Calculations on the (01-12) face of magnesium rhodium antimonide Mg2Rh3Sb (R-3m) with DFT-PBEsol yield a work function of 4.34 eV. With DFT-HSE06, we obtain for LiY3MgAs4 (P2/m) a computed energy band gap of 0.11 eV. Calculations on W4Nb3ZrMgLi3O24 (R3) with DFT-r2SCAN yield a volume per atom of 11.8 A^3/atom. With r2SCAN+U, we obtain for the iron chromium oxide Fe2Cr3O12 (R-3) a shear modulus G of 22 GPa and a modulus of elasticity in tension of 51 GPa. Calculations on the sodium lanthanum gold oxide NaLa2AuO6 (P21/c) with DFT-r2SCAN yield a volume per atom of 13.6 A^3/atom. Calculations on the titanium vanadium oxide TiV2O7 (Pa-3) with r2SCAN+U yield a formation energy from the elements of -2.61 eV/atom. Calculations on NaTeO3 (R3) (gap: G0W0) with G₀W₀@r2SCAN yield a minimum vertical gap from one-shot GW before the excitonic correction of 2.68 eV. Calculations on niobium oxide arsenate (P-1) (compare: structure) with DFT (LDA) yield a V_0 (LDA) of 10.27 A^3/atom and an E_form calculated within the LDA of -2.197 eV/atom. Calculations on LuAsO4 (I41/amd) (temperature: 300) with Boltzmann equation in PET-MAD, on a structure that the potential relaxed and DFT didn't yield a fractional contribution of the wave-like channel to κ_ph at T = 300 K from the BTE using a machine-learning potential (MLP) of 2.91 %, a 4ph share of the total scattering rate of heat-carrying phonons at 300 K (phonon BTE with an ML potential) of 4.3 %, a Λ at κ_cum/κ_L = 0.5 (MLP-based phonon BTE, 300 K) of 48.1 nm, an a-axis lattice thermal conductivity at 300 K (BTE, machine-learned potential) of 8.26 W/m·K, a κ_L along b at 300 K (BTE, MLIP) of 8.26 W/m·K and a lattice thermal conductivity along [001] at 300 K obtained by solving the BTE with MLIP force constants of 12.22 W/m·K. Calculations on CoGeTe (P21/c) with r2SCAN+rVV10 yield a crystallographic density D_x of 8.09 g cm⁻³, an energy above the lowest-energy combination of other phases of 1 meV per atom and a crystal binding energy relative to isolated atoms of 4.01 eV/atom. Calculations on Cs3VO4 (Pnma) with DFT-r2SCAN yield a net magnetic moment μ of 0.00 μB per atom. Calculations on zinc-blende germanium carbide (temperature: 300, mass of: Ge, mass: 28.1) with Boltzmann equation in r2SCAN+rVV10, with Ge's mass set to 28.1 yield a directionally averaged κ_L at 300 K from the r2SCAN phonon BTE with one element's mass altered of 360.73 W/m·K, a maximum directional κ_L at 300 K from the r2SCAN phonon Boltzmann transport equation with one element's mass modified of 360.73 W/m·K, a lattice thermal conductivity along the least conductive direction at 300 K (BTE, r2SCAN, one element's atomic mass modified) of 360.73 W/m·K, a κ_lat anisotropy ratio (max/min) at 300 K from the r2SCAN phonon BTE with mass substitution on a single element of 1.00, a mean phonon thermal conductivity of the isotopically pure crystal at 300 K from the Boltzmann transport equation in r2SCAN, with the mass of one element altered of 487.49 W/m·K and a mean relative phonon linewidth at 300 K (BTE, r2SCAN, one element's mass changed) of 0.15 %. With DFT-r2SCAN, we obtain for HfTa2N2 (R-3m) a volume per atom of 12.7 A^3/atom. Calculations on the (100) face of ordered Sn0.25Ge0.75O2 (Cmmm) with DFT-r2SCAN yield an ionisation energy of 7.81 eV. Calculations on TiNb4MoSn2 intermetallic (Pm) with DFT-r2SCAN yield a net magnetic moment μ of 0.00 μB per atom. Calculations on the (221) face of ditantalum nitride (P42/mnm) with DFT-r2SCAN yield a surface energy σ of 2.70 J/m2.